(0001) Bi6GeTe10 surface (R-3m), top layer Te, then Bi, Te, Bi, Te, Te, Bi, Te and Ge | r²SCAN+rVV10 | outer atoms move out from slab middle (Te): 0.01 Å
La2SiO5 (P21/c), (10-1) surface, ending in O over O and La | r2SCAN | outer atoms move out from slab middle (O): -0.21 Å
(10-11) Ga2Y surface (P6/mmm), top layer Ga, then Y | r2SCAN | outer atoms move out from slab middle (Ga): -0.08 Å
(01-12) Ca3MoO6 surface (R-3), top layer CaO2, then Ca | r2SCAN | outer atoms move out from slab middle (O): -0.04 Å | outer atoms move out from slab middle (Ca): -0.32 Å
Tl4SrMn3F12 (Im-3m), (100) surface, ending in half a plane of Tl4F2 over F | r²SCAN+U | outer atoms move out from slab middle (Tl): -0.11 Å | outer atoms move out from slab middle (F): -0.24 Å
(11-20) HgMgTe2 surface (R3m), top layer HgMgTe2, then HgMgTe2 | r²SCAN+rVV10 | outer atoms move out from slab middle (Mg): -0.59 Å | outer atoms move out from slab middle (Hg): -0.61 Å
(1 1 0) La3NbO7 surface (Pnma), top layer half a plane of O, then O, O, 2 O, 2 O, 2 La, La2Nb2, 2 La, 2 O, 2 O, O, O, 2 O and O | r2SCAN | outer atoms move out from slab middle (O): -0.17 Å
(0 0 1) BaN2Zr surface (P4/nmm), top layer Ba, then N | r2SCAN | outer atoms move out from slab middle (Ba): 0.05 Å
(0 0 1) N4ScZr5 surface (C2/m), top layer half a plane of Zr, then Zr and N | r2SCAN | outer atoms move out from slab middle (Zr): -0.23 Å
(0 0 1) H6MgO16S4 surface (P21/c), top layer O, then H (out of HO2), 2 O (out of HO2), H (out of HO), O, half a plane of S, O (out of HO), O, H (out of HO2), 2 O (out of HO2) and Mg | r²SCAN+rVV10 | outer atoms move out from slab middle (O): 0.00 Å
(01-12) Cu3O2 surface (R-3m), top layer half a plane of Cu, then O | r2SCAN | outer atoms move out from slab middle (Cu): -2.42 Å
(1 0 1) Br6K2Se surface (P4/mnc), top layer Br, then KBr | r²SCAN+rVV10 | outer atoms move out from slab middle (Br): -0.06 Å
(0 0 1) Ga2MgO8V3 surface (C2/m), top layer half a plane of Mg, then Ga | r2SCAN | outer atoms move out from slab middle (Mg): -0.10 Å
(0 0 1) Gd2IrO6 surface (P212121), top layer O, then O, O and Ir | r2SCAN | outer atoms move out from slab middle (O): 0.40 Å
(0 0 1) CdCu2GeS2Se2 surface (C2), top layer half a plane of Cd, then Se | r2SCAN | outer atoms move out from slab middle (Cd): -0.98 Å
(1 1 2) SSeZn2 surface (P-4m2), top layer SSeZn2, then SSeZn2 | r2SCAN | outer atoms move out from slab middle (Zn): -0.46 Å | outer atoms move out from slab middle (Se): 0.22 Å | outer atoms move out from slab middle (S): 0.06 Å
Na2LiBe2F7 (P-421m), (101) surface, ending in F (out of 3 F) over Na, 2 F (out of 3 F) and Be | r2SCAN | outer atoms move out from slab middle (F): 0.06 Å
GdBi2O4Cl (P4/mmm), (114) surface, ending in BiO2 over GdCl | r2SCAN | outer atoms move out from slab middle (Bi): 0.01 Å | outer atoms move out from slab middle (O): -0.11 Å
(0 2 1) FGaO6P2 surface (C2/c), top layer O, then PO2F | r2SCAN | outer atoms move out from slab middle (O): 0.28 Å
Ti6Si2B (P-62m), (10-10) surface, ending in Ti over Si | r2SCAN | outer atoms move out from slab middle (Ti): -0.20 Å
(1 0 1) Ba2O4Ta surface (I4/mmm), top layer half a plane of O, then Ba | r2SCAN | outer atoms move out from slab middle (O): -0.15 Å
(1 3 1) FeO4Sb surface (Cmmm), top layer O, then O and FeSb | r²SCAN+U | outer atoms move out from slab middle (O): 0.09 Å
(11-22) low-temperature phase BiMn surface, top layer half a plane of Mn, then Bi | r2SCAN | outer atoms move out from slab middle (Mn): -2.53 Å
(1 0 -1) X2-O5SiY2 surface (C2/c), top layer O, then O and Y | r2SCAN | outer atoms move out from slab middle (O): -0.14 Å